formula	space group	method	dE_g/dP [meV/GPa]	computed bandgap volume deformation potential α_V [eV]	computed slope of the minimum direct gap vs. ln(V/V_0) [eV]	bulk modulus of elasticity [GPa]
C₂₀H₁₀F₂N₂O₂	P1̄, no. 2	r2SCAN+rVV10	-38.7	0.49	0.46	12.5